OsS2Cl12 (space group C2/m) was studied in rVV10 (remark: without LO-TO splitting), where its maximum zone-center phonon frequency (no LO-TO splitting) equals 407 1/cm. MgTe4Y2 (space group No. 166) was studied in PET-MAD-S 1.6+D3(BJ) (machine-learned potential) (remark: without LO-TO splitting), where its maximum zone-center phonon frequency (no LO-TO splitting) equals 239 1/cm.